{"compound": "MgO with the sodium chloride structure", "system": "(111) film clamped to the lattice of VN, space group R-3m, pseudocubic axes a ≤ b ≤ c", "method": "DFT (LDA)", "remark": "the same calculation in PBEsol on the r2SCAN+rVV10 structure missed its lab check", "ε_∞,aa": 3.06, "electronic dielectric constant ε_∞ along b": 3.06, "ε_∞ along c": 3.06}
{"compound": "superlattice of alternating (001) layers of perovskite SrTiO3 and BaZrO3", "system": "2 and 2 cation planes in turn, stress-free, space group Pc, pseudocubic axes a ≤ b", "method": "DFT (LDA)", "remark": "the same calculation in PBEsol on the r2SCAN+rVV10 structure missed its lab check", "ε_∞,aa": 5.13, "electronic dielectric constant ε_∞ along b": 5.13, "ε_∞ along c": 5.38}